Relaxed structures from a DFT study of an O vacancy near the interface of amorphous HfO2 on monolayer WS2

They can include metastable forms and reference structures, such as a clean host or a free molecule. Learned potentials proposed many of the starting structures, and made any amorphous part.

A reaction's end (H10Hf46O95S32W16), relaxed in r2SCAN+rVV10:
199
Lattice="12.6808 0 0 0 10.9819 0 0 0 19.6542" pbc="T T T"
S 1.47 1.433 1.523
S 4.617 1.439 1.538
S 7.776 1.431 1.494
S 10.983 1.435 1.511
S 6.195 4.175 1.521
S 9.393 4.157 1.503
S 12.574 4.164 1.514
S 1.477 6.915 1.52
S 7.78 6.918 1.495
S 10.981 6.902 1.475
S 3.06 9.678 1.527
S 6.201 9.68 1.54
S 9.391 9.681 1.495
S 12.584 9.669 1.48
S 3.045 4.177 1.561
S 4.607 6.94 1.56
W 9.376 0.523 3.049
W 9.381 6.004 3.043
W 10.991 8.742 3.028
W 3.039 0.519 3.102
W 6.211 0.525 3.097
W 12.559 0.502 3.069
W 1.458 3.254 3.107
W 4.631 3.261 3.111
W 7.797 3.261 3.06
W 10.978 3.263 3.079
W 3.043 6.008 3.116
W 6.213 6.009 3.084
W 12.562 6.001 3.067
W 1.468 8.748 3.071
W 7.798 8.749 3.061
W 4.631 8.762 3.111
S 1.431 1.412 4.648
S 7.81 1.44 4.631
S 10.947 1.415 4.63
S 6.234 4.182 4.649
S 9.381 4.185 4.625
S 7.814 6.925 4.623
S 10.955 6.92 4.594
S 9.405 9.648 4.578
S 12.557 9.643 4.609
S 4.626 1.429 4.673
S 3.048 4.174 4.685
S 12.547 4.187 4.651
S 1.448 6.926 4.656
S 4.644 6.924 4.668
S 3.033 9.665 4.663
S 6.236 9.671 4.664
H 8.969 10.1 6.734
H 11.199 7.352 7.072
H 6.404 1.031 7.203
H 9.093 3.419 7.177
O 2.42 1.936 7.278
O 11.832 10.586 7.325
O 12.025 2.527 7.371
H 6.286 5.51 7.352
O 12.088 7.448 7.438
O 9.063 10.776 7.414
O 6.77 6.329 7.528
Hf 10.687 1.152 7.596
O 1.545 4.684 7.627
O 3.595 6.551 7.569
O 5.278 3.803 7.757
O 8.968 2.824 7.937
O 4.29 9.822 7.932
O 1.848 9.636 7.962
Hf 3.552 4.668 8.248
Hf 2.88 0.377 8.379
Hf 1 2.796 8.394
O 11.014 4.93 8.377
O 7.463 9.017 8.521
Hf 12.589 9.215 8.473
Hf 6.065 10.497 8.518
H 4.823 1.152 8.619
Hf 6.666 2.681 8.63
Hf 0.098 5.769 8.603
Hf 3.283 8.101 8.683
O 1.313 7.413 9.106
O 7.463 0.822 9.334
O 0.936 1.024 9.328
Hf 7.147 7.072 9.281
O 9.086 6.406 9.448
O 10.407 0.694 9.491
O 7.46 4.39 9.527
O 10.641 8.833 9.452
Hf 9.044 10.037 9.473
O 2.934 3.138 9.57
Hf 9.586 4.395 9.637
O 5.185 7.741 9.578
O 0.629 4.213 10
O 3.568 5.529 10.113
O 3.047 0.143 10.345
O 12.122 6.505 10.448
O 0.436 9.61 10.413
O 5.882 2.583 10.485
O 5.711 10.514 10.53
O 11.084 3.167 10.615
O 3.05 8.223 10.828
O 8.39 8.511 10.863
Hf 10.159 7.322 10.982
O 8.489 2.68 11.072
O 6.551 6.188 11.136
Hf 0.878 7.821 11.215
Hf 1.101 0.458 11.26
O 8.756 10.929 11.336
Hf 6.887 1.028 11.422
Hf 10.198 1.569 11.364
Hf 2.784 3.993 11.389
O 10.203 5.31 11.432
Hf 4.616 6.78 11.361
Hf 6.814 4.143 11.562
Hf 12.133 4.655 11.685
Hf 4.046 10.095 11.745
O 1.449 5.517 11.979
O 1.701 2.282 12.1
O 11.963 0.724 12.226
O 4.796 4.434 12.202
O 11.604 8.213 12.153
O 5.273 8.541 12.434
O 2.127 10.254 12.54
O 4.722 0.626 12.803
Hf 8.215 9.295 12.779
O 6.766 2.474 13.049
O 9.238 7.384 13.012
O 8.151 4.685 13.063
O 1.452 7.902 13.086
O 7.128 10.883 13.218
O 9.759 1.692 13.346
O 3.706 6.592 13.266
O 12.248 3.568 13.4
O 9.923 9.817 13.53
O 2.727 4.027 13.64
O 12.148 6.136 13.684
Hf 1.743 6.08 14.037
Hf 11.025 7.936 14.083
Hf 11.135 0.35 14.173
Hf 1.284 2.599 14.164
O 5.976 5.986 14.226
Hf 8.481 3.022 14.286
Hf 5.033 7.823 14.335
Hf 5.846 0.902 14.439
Hf 4.577 4.506 14.438
Hf 8.018 6.285 14.415
O 7.178 8.332 14.429
Hf 1.587 9.461 14.409
O 12.221 9.583 14.583
O 1.686 0.557 14.688
O 3.537 9.123 14.86
O 4.702 2.502 15.09
Hf 11.513 4.774 15.206
O 9.957 6.175 15.164
O 0.89 4.548 15.341
O 12.402 1.757 15.375
O 1.36 7.534 15.424
O 7.458 1.783 15.525
O 10.129 3.269 15.494
O 7.773 4.528 15.53
O 3.332 5.715 15.547
O 5.673 10.291 15.65
O 10.132 0.54 15.846
O 9.881 8.719 15.91
O 2.228 2.603 16.128
O 11.953 6.561 16.428
O 5.208 7.798 16.377
O 7.813 6.929 16.503
O 5.257 4.479 16.606
Hf 7.054 8.892 16.612
Hf 1.249 0.728 16.743
O 1.614 9.677 16.676
Hf 3.863 9.508 16.876
Hf 11.179 2.091 17.065
Hf 4.201 2.48 17.087
Hf 10.132 7.117 17.133
O 11.786 4.093 17.19
O 8.036 10.529 17.192
O 3.315 0.539 17.308
Hf 1.191 3.99 17.317
Hf 7.167 5.065 17.346
Hf 0.792 7.732 17.282
O 12.033 0.127 17.437
Hf 10.219 10.185 17.395
Hf 7.712 1.56 17.497
Hf 3.761 5.974 17.479
O 3.035 7.907 17.832
O 5.769 1.578 17.904
O 1.581 5.924 17.897
O 0.514 2.22 18.038
O 11.564 8.465 17.969
O 3.215 3.99 18.085
O 9.706 1.277 18.226
O 7.802 3.435 18.161
O 5.617 9.451 18.157
O 9.135 5.661 18.251
O 8.903 8.509 18.282
O 5.636 6.077 18.532
H 5.812 10.322 18.536
H 9.515 4.87 18.652
H 5.795 6.879 19.044
H 8.771 8.312 19.215
